| compound | symmetry | theory | remark | excess enthalpy over a mechanical mixture of I4/mcm BaZrO3 and I4/mcm MgZrO3 [meV atom⁻¹] |
|---|---|---|---|---|
| tetragonal BaMgZr2O6 | I-42m | HSE06 hybrid DFT | doubtful: the cell and its end members may not have kept one structure | -6.960 |